Simulation summary

Task: estimate the r²SCAN result for a substitutional zinc impurity at the aluminum site (Zn_Al) in Rh₅Al [Cmmm] (on 1 of 6 sublattice sites).
Answer: ΔE_sub 1.4 eV

Q: What does HSEsol+SOC give for LuTaO₄ [C2/m]?
A: The calculated minimum direct energy gap is 5.916 eV.

Task: estimate the PBEsol result for a neutral Cu vacancy in 2H-CuGaO2 [P63/mmc] (32-atom cell, from the pure elements).
Answer: E_form 1.2 eV

Task: estimate the HSE06 result for a (110) film of Zr₃NbPd₂ (approx. thickness: 10 Å, orientation: {110} (parent cubic basis), substitution: Ni for outermost Pd).
Answer: calculated band gap 0.0 eV

Q: What does PBEsol give for a (001) film of ZrTaSi (thickness ≈ 7 Å, indices referred to the ordered cell, Nb substituted for the outermost Zr)?
A: The density of states within about 0.2 eV of the Fermi energy is 0.563 states/eV per atom.

Task: estimate the PBEsol result for a (100)-oriented surface of EuCuOSe [P4/nmm] (slab thickness = 3.9 Å).
Answer: workfunction 5.0 eV

Q: What does PBEsol give for a neutral rhodium-on-iridium antisite defect (Rh_Ir) in Ti₄IrRh [P4/mmm] (24 atoms per supercell, pure elements as reference)?
A: The E_form is 0.2 eV.

Task: estimate the PBEsol result for a neutral gold-on-platinum antisite defect (Au_Pt) (next to 8 Pd and 4 Pt) in Pt₃Pd₄Au [C2/m] (32 atoms per supercell, pure elements as reference).
Answer: E_form 0.1 eV

Q: What does HSE06 give for MnAu₈Cu₂ [C2/m]?
A: The magnetic moment per atom is 0.4 μB/atom.

Task: estimate the WC result for a substitutional oxygen impurity at the nitrogen site (O_N) (site 3 of 6) in Ta₅W₂CN₆ [P3m1] (16.7% O doping).
Answer: density of states within about 0.4 eV of the Fermi energy 0.324 states/eV per atom

Task: estimate the r²SCAN result for HfFeCo₄ [F-43m].
Answer: density of states within about 0.4 eV of the Fermi energy 0.915 states/eV per atom, spin polarization around the Fermi energy -56.56 % and maximum site-projected spin moment 3.090 μB

Task: estimate the HSE06 result for the (11-20) surface of Cd2Zn3S2Te3 [R3m] (8.4 Å film).
Answer: calculated band gap 2.4 eV

Q: What does r2SCAN+SOC give for Nb10LiGa7 [Cm] (far pair) (remark: doubtful: it includes the strain energy of another functional's geometry)?
A: The pair interaction energy E_int (negative values indicate attraction) is -1.054 eV.

Task: estimate the HSE06 result for a (100)-oriented surface of ZrCoSi [Pnma] (slab thickness = 16.0 Å) (remark: doubtful: it includes the strain energy of another functional's geometry).
Answer: surface energy 2.4 J m-2

Task: estimate the r²SCAN result for a (11-20)-oriented surface of V₂CGe MAX phase (slab thickness = 5.9 Å).
Answer: density of states within about 0.2 eV of the Fermi energy 0.718 states/eV per atom

Q: What does r²SCAN give for a neutral missing germanium atom (v_Ge) (4-fold site) in IrGe₂ [C2/m] (Ge-rich environment, 36 atoms per supercell) (remark: doubtful)?
A: The E_form is 1.8 eV.